Simulation summary

[HSE06 on r²SCAN geometries] amorphous-phase Ga2O3, Ga atom (bonded to 5 O; 3.98 Å from the defect) at interstitial H (charge +1; as a hydroxyl; nearest metals Ga at 2.3 Å, Ga at 2.3 Å, Ga at 2.8 Å, Ga at 2.8 Å and Ga at 3.2 Å) (remark: such values missed their lab check; a learned potential made the glass): ⁷¹Ga NMR quadrupolar coupling parameter C_Q = 18.7 MHz